First-principles data

Compound & System & Functional & Mean Bader charge on Be atoms [e] & Mean Bader charge on Zr atoms [e] & Mean Bader charge on O atoms [e] \\
\hline
Be:ZrO$_2$ in the antipolar Pbca phase, 3.12 cation% Be, with compensating V_O on 1.56% of O sites & epitaxially strained to the (001) plane of the polar phase at +2% biaxial strain, in its own lowest-energy orientation, single Zr$_{31}$BeO$_{63}$ SQS & r²SCAN+rVV10 & 1.75 & 2.69 & -1.35 \\